Computed values

* SrAl(10-10) in P63/mmc, 11.6 Å thick: HSE06 work function Φ 2.70 eV
* Ir2Al8Ge(010) in C2/m, 14.2 Å thick: PBEsol work function Φ 4.36 eV
* TiPdIn(10-10) in P63/mmc, 8.0 Å thick: HSE06 work function Φ 4.76 eV
* La4YIn5(110) in P4/mmm, 10.8 Å thick: HSE06 work function Φ 3.00 eV